{"formula": "4H-SiC(11-20) with an overlayer of SiO2", "case": "Si atom (bonded to 4 O at 1.61 to 1.62 Å; 3.6 Å from the defect's centre; 3.3 Å into the amorphous SiO2 from the other interface) at interstitial C (charge 0; 4.7 Å into the amorphous SiO2 from the interface) in a stack", "xc": "r²SCAN ΔSCF on HSE06 geometries", "remark": "atoms' shifts narrowly missed their lab check; one small model of the interface; the frozen core made Si's shifts 12% too large in test molecules; includes this model's interface dipole", "core-level Si 2p binding-energy shift (relative to the mean line inside the 4H-SiC without the defect) [eV]": 2.55}
{"formula": "SiO2/Si(001) (model 3)", "case": "Si atom (bonded to 2 O at 1.65 Å, 1 B at 1.98 Å and 1 Si at 2.41 Å; bonded to the added B; 0.5 Å into the amorphous SiO2 from the interface) at a Si dangling bond (backed by three Si, a centre of the Pb family) with B in place of the Si (charge 0; 1.2 Å into the Si from the interface) in a stack", "xc": "HSE06 ΔSCF", "remark": "atoms' shifts narrowly missed their lab check; one small model of the interface; the frozen core made Si's shifts 12% too large in test molecules; includes this model's interface dipole", "core-level Si 2p binding-energy shift (relative to the mean line inside the Si without the defect) [eV]": 1.80}